Computed values

CdPtH6 (R-3) by SevenNet-l3i5 (machine-learned potential) (remark: without LO-TO splitting) -> top zone-centre optical mode 1796 cm^-1
ordered InAs0.2Sb0.8 (No. 8) by r²SCAN (remark: without LO-TO splitting) -> top zone-centre optical mode 204 cm^-1
Hg1 Pb2 S5 Sn2 (No. 8), -0.75% isotropic strain within the (010) plane by GGA-PBEsol (remark: without LO-TO splitting) -> top zone-centre optical mode 316 cm^-1
half-Heusler MgPtSb (No. 216) by HSE (remark: without LO-TO splitting) -> top zone-centre optical mode 242 cm^-1
Ag1 Pt5 (No. 65) by r²SCAN (remark: without LO-TO splitting) -> top zone-centre optical mode 195 cm^-1
Ga1 Ir1 Mg1 (No. 107), -1% isotropic strain within the (001) plane by r²SCAN (remark: without LO-TO splitting) -> top zone-centre optical mode 322 cm^-1
Ba3 O4 Sn1 (No. 139) by r²SCAN (remark: without LO-TO splitting) -> top zone-centre optical mode 495 cm^-1
K2 Li2 Se1 Te1 (No. 99), under uniaxial strain of -1.2% in the [110] direction by HSE (remark: without LO-TO splitting) -> top zone-centre optical mode 353 cm^-1
Pt1 Ta1 (No. 51) by EAM (force field) (remark: doubtful: it relaxed to a cell whose proportions differ from the given one's by over 8%; without LO-TO splitting) -> top zone-centre optical mode 160 cm^-1
ScLiO2 (R-3m) by PBEsol+U (remark: without LO-TO splitting) -> top zone-centre optical mode 820 cm^-1
O5 Si1 V2 (No. 141), under uniaxial strain of -1.5% in the [001] direction by MACE-MPA-0 (machine-learned potential) (remark: without LO-TO splitting) -> top zone-centre optical mode 897 cm^-1
MgPt2In (I4/mmm), -3% biaxial strain in the (001) plane by HSE (remark: without LO-TO splitting) -> top zone-centre optical mode 309 cm^-1